Calculated properties

Calculations on an isolated Bi atom adsorbed on Si(111) capped by a full monolayer of CH3, one per top Si atom (no reaction with the surface) with r²SCAN+rVV10 (remark: this method missed its lab check) yield a binding energy against the free atom (positive if bound) of 0.16 eV.